{"compound": "reaction AlI* + H* → Al* + HI* on Al/Cu-terminated η2-CuAl(001) (axes b < c < a)", "method": "optB88-vdW//rev-vdW-DF2", "remark": "this method puts whole depositions too far uphill", "reaction energy for separately adsorbed reactants and products [eV]": 1.66}
{"compound": "surface reaction SiF* + H* → HF* + Si* on the Co/Si-terminated CoSi₂(110) surface", "method": "optB88-vdW//rev-vdW-DF2", "remark": "not checked against measurements", "reaction energy for separately adsorbed reactants and products [eV]": 1.71}
{"compound": "the reaction HfBr4* + H* → HfBr3* + HBr* on Si-terminated HfSi(210) (axes b < c < a)", "method": "rev-vdW-DF2", "remark": "this method puts whole depositions too far uphill", "reaction energy for separately adsorbed reactants and products [eV]": 1.42}
{"compound": "bixbyite-structure In₂O₃(111) fluorinated to 3.4 F per nm²", "system": "ligand transfer F* + HCOOH → HCOO* + HF, which hands HCOO to a top In atom (originally bonded to 3 O and 3 F), lateral cell area of 1.78 nm²", "method": "rev-vdW-DF2//r2SCAN+rVV10", "remark": "not checked against measurements; the ligand ends on another atom", "overall reaction energy, separated reactants to separated products [eV]": -0.40}
{"compound": "the reaction HCHO* → CH2* + O* on Ru(0001) precovered with 2.9 PF3 per nm²", "system": "1.02 nm² cell", "method": "rev-vdW-DF2", "remark": "not checked against measurements", "reaction energy for separately adsorbed reactants and products [eV]": -1.05}
{"compound": "non-crystalline GeSe₂", "system": "reaction Se-Se + HCl → Se-Cl + H-Se of one molecule with one Se-Se bond, at one typical 2.35 Å bond, attacked Se bonded to 1 Se and 1 Ge, leaving Se bonded to 1 Se and 1 Ge at 99° to the bond", "method": "PBE0-D3(BJ) on r2SCAN+rVV10 geometries", "remark": "the same calculation in r2SCAN+rVV10 missed its lab check on reaction energies; a learned potential made the glass", "energy of reaction from the separated gas molecule and glass, negative when energetically favored [eV]": 0.55}
{"compound": "CH₃NCH* → CH₃N* + CH* on D0₂₃ ZrAl₃(110) (Al-terminated)", "method": "rev-vdW-DF2", "remark": "not checked against measurements", "reaction energy for separately adsorbed reactants and products [eV]": -0.70}
{"compound": "SiCl₄* scission to SiCl₃* + Cl* over Ni-terminated δ-phase Ni₂Si (100) (lattice axes b < a < c) carrying 2.9 preadsorbed PF₃ per nm²", "system": "simulation cell of 1.05 nm² in the surface plane", "method": "r2SCAN+rVV10//rev-vdW-DF2", "remark": "not checked against measurements", "reaction energy for separately adsorbed reactants and products [eV]": -1.42}
{"compound": "RuAl(110) with 6.0 Cl per nm² on its terrace", "system": "etch step *RuCl + *Cl → RuCl2(g) (the Ru is an adatom, and takes Cl from the terrace), 1.00 nm² cell", "method": "RPBE//r2SCAN+rVV10", "remark": "not checked against measurements; its electronic state is in doubt; r2SCAN+rVV10's magnetism here may be an artefact; the open-shell product is less sure", "ΔE_rxn including desorption of the products [eV]": 2.79, "energy of the desorbed gaseous product relative to its adsorbed state [eV]": 2.57, "desorption energy of the gaseous product from its lowest adsorbed form found [eV]": 2.75}
{"compound": "elementary step PF₂O* + * → PFO* + F* on Rh(100)", "method": "optB88-vdW//rev-vdW-DF2", "remark": "not checked against measurements", "reaction energy for separately adsorbed reactants and products [eV]": 0.10}
{"compound": "the reaction AlH(CH3)2* → AlH(CH3)* + CH3* on Al/Ni-terminated NiAl(110) precovered with 3.0 (EtCp) per nm²", "system": "1.64 nm² cell", "method": "r2SCAN+rVV10//rev-vdW-DF2", "remark": "this method puts whole depositions too far uphill; an adsorbed state may be short-lived", "reaction energy for separately adsorbed reactants and products [eV]": 0.22}
{"compound": "the reaction Ir(cyclo[C(CH2CH2)CHCHCHCH])* → Ir* + cyclo[C(CH2CH2)CHCHCHCH]* on Ir(100)", "method": "rev-vdW-DF2", "remark": "this method puts whole depositions too far uphill; an adsorbate's ring lies on the surface, and has nearly left its metal", "reaction energy for separately adsorbed reactants and products [eV]": -0.01}